Relaxed structures from a DFT study of a Si dangling bond (backed by two O and one Si) near the interface of SiO2 on Si(110)

They can include metastable forms and reference structures, such as a clean host or a free molecule. Learned potentials proposed many of the starting structures, and made any amorphous part.

A reaction's end (ClH7O73Si152), relaxed in HSE06:
233
Lattice="10.8886 0 0 0 11.5491 0 -0.1241 0.8352 31.0585" pbc="T T T"
Si 1.516 4.067 0.585
Si 1.524 0.316 0.654
Si 7.933 2.16 0.662
Si 2.851 6.033 0.696
Si 7.962 6.084 0.664
Si 1.441 7.898 0.687
Si 2.734 9.863 0.737
Si 2.924 2.198 0.822
Si 8.058 9.934 0.821
Si 6.622 0.218 0.861
Si 6.681 4.134 0.875
Si 6.686 8.033 0.88
Si 0.016 0.293 2.511
Si 9.508 2.195 2.459
Si 0.026 4.112 2.468
Si 9.524 6.039 2.467
Si -0.005 7.958 2.559
Si 9.542 9.906 2.627
Si 4.068 6.035 2.709
Si 3.999 9.879 2.719
Si 5.351 0.243 2.793
Si 4.075 2.204 2.827
Si 5.408 4.122 2.804
Si 5.381 7.988 2.793
Si 1.299 0.277 4.516
Si 8.187 2.191 4.463
Si 1.292 4.124 4.491
Si 8.194 6.041 4.467
Si 1.301 7.961 4.534
Si 6.828 0.263 4.592
Si 2.637 2.203 4.633
Si 6.846 4.12 4.611
Si 2.655 6.041 4.565
Si 6.833 7.965 4.608
Si 2.637 9.893 4.595
Si 8.187 9.893 4.562
Si 9.505 2.191 6.421
Si 10.852 4.122 6.431
Si 9.503 6.047 6.429
Si 5.427 0.271 6.481
Si 10.858 0.27 6.456
Si 4.064 2.198 6.496
Si 5.435 4.119 6.49
Si 4.064 6.039 6.458
Si 5.429 7.966 6.494
Si 10.86 7.964 6.469
Si 4.062 9.893 6.474
Si 9.513 9.891 6.49
Si 8.138 2.193 8.345
Si 1.344 4.12 8.347
Si 1.351 0.268 8.37
Si 6.779 0.269 8.397
Si 2.705 2.196 8.402
Si 6.783 4.119 8.403
Si 2.71 6.042 8.378
Si 8.134 6.048 8.351
Si 1.354 7.966 8.377
Si 6.776 7.969 8.418
Si 2.711 9.892 8.401
Si 8.135 9.892 8.392
Si 4.062 2.194 10.316
Si 9.511 2.191 10.257
Si -0.026 4.124 10.26
Si 5.421 4.119 10.315
Si 4.067 6.045 10.3
Si 9.507 6.05 10.262
Si -0.013 7.968 10.294
Si 5.425 7.97 10.343
Si 4.065 9.891 10.329
Si 9.515 9.889 10.294
Si -0.019 11.814 10.286
Si 5.42 11.817 10.311
Si 2.679 2.193 12.212
Si 8.145 2.189 12.173
Si 1.337 4.129 12.178
Si 6.795 4.121 12.216
Si 2.703 6.049 12.208
Si 8.15 6.051 12.185
Si 1.343 7.972 12.225
Si 8.163 9.89 12.214
Si 1.338 11.806 12.214
Si 6.796 11.805 12.211
Si 6.792 7.979 12.265
Si 2.706 9.892 12.253
Si 4.074 2.177 14.094
Si 9.533 2.183 14.062
Si -0.024 4.119 14.089
Si 5.412 4.107 14.118
Si 4.09 6.066 14.109
Si 9.509 6.058 14.094
Si 9.505 9.884 14.143
Si -0.016 11.807 14.136
Si 5.418 11.817 14.114
Si -0.012 7.972 14.151
Si 5.427 7.988 14.201
Si 4.046 9.897 14.201
Si 1.47 4.095 15.902
Si 2.781 2.156 16.034
Si 8.216 2.188 15.981
Si 6.805 4.083 16.001
Si 8.084 6.043 15.958
Si 2.716 6.06 15.997
Si 8.073 9.907 16.014
Si 6.786 11.852 16.014
Si 1.309 7.967 16.107
Si 2.674 9.897 16.147
Si 1.33 11.844 16.073
Si 6.713 7.981 16.19
Si 0.191 4.162 17.798
Si 9.525 5.923 17.766
Si 9.636 2.321 17.874
Si 5.486 4.096 17.945
Si 4.053 5.957 17.916
Si 10.654 7.978 17.908
Si 9.411 9.977 17.908
Si 4.142 2.177 17.968
Si -0.041 11.827 18.005
Si 5.473 11.791 17.96
Si 3.992 9.989 18.133
Si 5.264 7.933 18.153
O 8.613 2.757 19.094
O 8.618 5.506 19.088
H 3.253 2.196 19.165
O 1.063 4.224 19.21
O 6.393 4.129 19.329
O 3.165 5.831 19.289
O 8.536 10.078 19.309
O 6.433 11.684 19.294
O 0.869 11.649 19.366
O 3.161 10.367 19.519
O 6.006 7.65 19.616
Si 7.972 4.134 19.658
Si 1.911 5.269 20.117
Si 0.278 7.933 20.164
Si 7.434 10.822 20.218
Si 1.773 10.689 20.31
O 0.982 6.513 20.514
O 1.093 9.261 20.599
H 9.859 7.954 20.843
Si 6.056 8.188 21.133
O 6.666 9.681 21.068
O 8.292 4.119 21.218
O 8.092 11.858 21.269
O 2.426 4.551 21.46
O 1.906 11.436 21.733
O 4.592 8.28 21.828
O 6.908 7.196 22.118
O 3 2.123 22.299
O 4.893 3.956 22.307
Si 3.295 3.698 22.493
Si 7.677 0.819 22.744
O 6.584 1.999 22.694
Si 8.674 4.571 22.692
O 9.113 6.148 22.78
Si 2.04 0.983 22.918
H 10.751 6.731 23.056
O 9.917 3.72 23.242
Cl 0.855 7.552 23.195
Si 6.033 3.378 23.312
Si 8.027 7.263 23.299
O 0.658 1.673 23.412
Si 4.411 8.382 23.436
O 8.369 8.849 23.447
O 8.984 1.283 23.542
O 7.301 4.363 23.533
O 6.985 11.161 23.53
O 3.193 9.351 23.814
Si 10.169 2.282 23.96
O 2.924 4.045 24.041
O 4.061 6.913 24.032
O 5.801 8.935 24.076
Si 7.208 9.73 24.197
O 2.715 11.852 24.23
H 0.432 9.377 24.427
O 5.317 3.196 24.758
O 0.811 10.191 24.771
Si 2.414 10.365 24.811
O 7.831 6.826 24.86
Si 3.908 3.782 25.311
O 10.084 2.525 25.565
Si 3.627 6.681 25.58
O 7.611 9.979 25.737
O 2.035 6.826 25.81
O 4.11 5.211 26.049
O 10.287 7.106 25.994
O 9.029 4.859 26.143
Si 8.799 6.457 26.115
H 6.623 0.725 26.273
O 3.262 2.703 26.305
O 2.946 10.112 26.324
O 4.366 7.854 26.394
Si 9.45 3.424 26.754
Si 0.796 7.028 26.812
Si 6.79 10.916 26.789
O 5.375 10.229 27.044
Si 4.098 9.283 27.101
O 8.101 7.033 27.447
O 8.132 2.784 27.452
O 1.396 1.325 27.607
Si 2.66 2.315 27.739
O 1.025 8.358 27.68
O 0.79 5.835 27.875
O 10.493 3.579 27.982
O 7.532 10.942 28.218
O 9.904 12.058 28.402
O 2.178 3.673 28.484
O 9.708 9.459 28.53
O 3.754 1.529 28.636
Si 0.772 4.451 28.665
O 7.403 4.948 28.748
O 3.854 8.884 28.653
Si 7.465 3.353 28.815
Si 7.404 6.545 28.813
Si 0.58 12.141 28.788
O 5.94 2.859 28.906
O 5.889 7.111 28.895
Si 0.381 9.208 28.872
Si 8.959 10.841 28.908
O 1.143 10.634 28.961
Si 4.804 2.079 29.728
Si 4.747 7.974 29.656
O 8.313 2.911 30.133
O 8.28 6.992 30.113
O 0.724 1.348 30.212
O 0.53 4.75 30.234
O 0.498 8.518 30.324
O 3.744 6.982 30.451
O 8.833 10.9 30.51
O 5.512 0.908 30.584
O 3.996 3.048 30.737
O 5.509 8.968 30.672
H 3.554 10.702 30.657
H 5.597 5.026 30.805

A reaction's end (ClH7O73Si152), relaxed in HSE06:
233
Lattice="10.8886 0 0 0 11.5491 0 -0.1241 0.8352 31.0585" pbc="T T T"
Si 1.506 4.075 0.549
Si 1.506 0.297 0.642
Si 7.922 2.144 0.659
Si 2.847 6.022 0.71
Si 7.948 6.068 0.658
Si 1.429 7.883 0.677
Si 2.723 9.848 0.73
Si 2.9 2.189 0.792
Si 8.049 9.918 0.828
Si 6.612 0.202 0.864
Si 6.671 4.117 0.877
Si 6.672 8.019 0.865
Si 0.02 4.104 2.446
Si 0.01 0.284 2.51
Si 9.502 2.186 2.454
Si 9.516 6.031 2.459
Si -0.008 7.948 2.559
Si 9.537 9.896 2.631
Si 4.065 6.032 2.719
Si 3.992 9.872 2.714
Si 5.338 0.241 2.792
Si 4.053 2.201 2.807
Si 5.397 4.113 2.804
Si 5.378 7.983 2.789
Si 1.298 0.274 4.514
Si 8.187 2.189 4.462
Si 1.289 4.121 4.477
Si 8.192 6.037 4.464
Si 1.3 7.958 4.537
Si 6.823 0.263 4.589
Si 2.635 2.201 4.627
Si 6.842 4.116 4.609
Si 2.654 6.038 4.573
Si 6.833 7.963 4.604
Si 2.637 9.889 4.595
Si 8.185 9.892 4.565
Si 9.51 2.194 6.419
Si 10.857 4.125 6.425
Si 9.507 6.049 6.427
Si -0.026 0.273 6.457
Si 5.432 0.274 6.484
Si 4.068 2.202 6.491
Si 5.441 4.122 6.494
Si 4.068 6.041 6.464
Si -0.025 7.967 6.477
Si 5.434 7.968 6.495
Si 4.066 9.895 6.474
Si 9.517 9.895 6.491
Si 8.15 2.201 8.348
Si 1.352 4.128 8.345
Si 1.36 0.276 8.37
Si 6.791 0.276 8.398
Si 2.715 2.204 8.401
Si 6.795 4.127 8.406
Si 2.719 6.049 8.387
Si 8.147 6.056 8.355
Si 1.362 7.973 8.388
Si 6.787 7.976 8.417
Si 2.721 9.899 8.405
Si 8.147 9.899 8.397
Si -0.003 0.278 10.29
Si 5.436 0.28 10.315
Si 4.079 2.207 10.313
Si 9.525 2.204 10.262
Si -0.008 4.136 10.266
Si 5.438 4.133 10.321
Si 4.085 6.059 10.305
Si 9.524 6.064 10.266
Si 0.007 7.981 10.317
Si 5.441 7.983 10.345
Si 4.081 9.904 10.333
Si 9.531 9.9 10.299
Si 2.706 2.211 12.213
Si 8.162 2.208 12.18
Si 6.813 4.143 12.224
Si 1.366 4.151 12.181
Si 2.732 6.068 12.221
Si 8.171 6.071 12.19
Si 8.181 9.904 12.219
Si 1.362 11.824 12.214
Si 6.814 11.819 12.216
Si 1.37 7.989 12.254
Si 6.807 7.994 12.27
Si 2.732 9.911 12.264
Si 4.109 2.198 14.092
Si 9.575 2.217 14.052
Si 5.442 4.133 14.136
Si 0.008 4.152 14.091
Si 4.106 6.088 14.134
Si 9.535 6.087 14.099
Si 9.536 9.897 14.141
Si 0.006 11.827 14.132
Si 5.455 11.835 14.133
Si 0.022 7.993 14.193
Si 5.448 8.008 14.212
Si 4.069 9.915 14.219
Si 1.487 4.115 15.918
Si 2.801 2.181 16.015
Si 8.293 2.237 15.982
Si 6.848 4.117 16.016
Si 2.723 6.084 16.024
Si 8.111 6.088 15.961
Si 8.123 9.915 16.018
Si 6.892 11.899 15.99
Si 1.363 11.863 16.058
Si 1.307 7.99 16.195
Si 6.727 8.012 16.206
Si 2.697 9.918 16.172
Si 0.207 4.175 17.819
Si 9.535 5.909 17.779
Si 4.171 2.21 17.927
Si 9.688 2.305 17.906
Si 5.507 4.123 17.948
Si 4.063 5.984 17.939
Si 9.438 9.999 17.934
Si 5.58 11.884 17.904
Si 0.024 11.811 18.001
Si 10.647 7.969 18.053
Si 4.114 10.108 18.084
Si 5.253 7.977 18.165
O 8.607 5.405 19.049
H 3.302 2.208 19.137
O 8.635 2.682 19.121
O 6.394 4.06 19.343
O 1.021 4.324 19.257
O 3.173 5.84 19.314
O 8.519 10.204 19.284
O 0.945 11.557 19.342
O 6.434 11.786 19.308
O 3.462 10.784 19.469
O 5.934 7.65 19.639
Si 7.974 4.054 19.674
H 8.381 7.306 19.919
H 8.546 8.028 19.952
Si 1.942 5.282 20.179
Si 0.655 8.032 20.221
O 1.824 9.135 20.25
Si 2.03 10.744 20.229
Si 7.411 10.891 20.225
O 1.116 6.568 20.718
O 6.648 9.711 21.027
Si 6.035 8.22 21.142
O 8.29 4.091 21.23
O 8.06 11.879 21.321
O 2.437 4.459 21.457
Cl 10.311 8.798 21.668
O 1.915 11.367 21.713
O 4.568 8.326 21.828
O 6.862 7.234 22.146
O 3.002 2.04 22.344
O 4.874 3.91 22.337
Si 3.286 3.621 22.516
Si 8.666 4.572 22.705
Si 7.638 0.8 22.807
O 6.539 1.97 22.774
O 9.072 6.141 22.789
Si 1.997 0.913 22.915
O 9.897 3.692 23.248
Si 7.994 7.237 23.325
O 0.605 1.616 23.359
Si 6.016 3.37 23.36
Si 4.363 8.361 23.432
O 7.291 4.341 23.542
O 8.944 1.256 23.612
O 8.287 8.823 23.564
O 6.942 11.133 23.569
O 3.092 9.263 23.794
Si 10.147 2.26 23.965
O 2.877 3.984 24.046
O 4.052 6.87 24
O 5.702 8.952 24.13
H 0.316 9.495 24.076
O 2.564 11.734 24.245
Si 7.122 9.712 24.272
O 5.293 3.242 24.811
O 0.727 9.892 24.845
Si 2.305 10.235 24.817
O 7.744 6.759 24.869
Si 3.85 3.767 25.333
Si 3.541 6.677 25.53
O 10.111 2.507 25.574
O 1.941 6.91 25.633
O 7.514 9.976 25.81
O 10.22 7.087 25.927
O 9.006 4.822 26.141
O 3.957 5.208 26.063
Si 8.749 6.416 26.095
O 3.237 2.655 26.312
O 2.853 10.049 26.33
H 6.521 0.72 26.367
O 4.282 7.822 26.384
Si 0.744 7.02 26.709
Si 9.448 3.398 26.756
Si 6.694 10.905 26.863
Si 4.016 9.24 27.114
O 5.275 10.213 27.097
O 8.087 6.996 27.446
O 8.131 2.748 27.451
O 1.369 1.282 27.61
Si 2.636 2.266 27.746
O 0.848 5.759 27.696
O 0.954 8.289 27.673
O 10.475 3.569 27.996
O 7.466 10.912 28.279
O 9.866 12.014 28.387
O 2.165 3.623 28.495
O 9.654 9.418 28.544
O 3.733 1.483 28.643
Si 0.783 4.454 28.611
O 7.365 4.915 28.74
O 3.79 8.819 28.665
Si 7.45 3.32 28.806
Si 7.382 6.512 28.806
Si 0.542 12.094 28.78
O 5.93 2.808 28.891
O 5.87 7.091 28.885
Si 0.332 9.157 28.862
O 1.099 10.582 28.937
Si 8.919 10.808 28.92
Si 4.79 2.045 29.724
Si 4.728 7.943 29.657
O 8.297 2.894 30.131
O 8.26 6.956 30.106
O 0.684 1.297 30.207
O 0.556 4.838 30.167
O 0.475 8.485 30.323
O 3.755 6.944 30.477
O 8.835 10.887 30.525
O 5.496 0.883 30.593
H 3.541 10.688 30.649
O 3.989 3.029 30.724
O 5.494 8.953 30.656
H 5.587 5.005 30.805
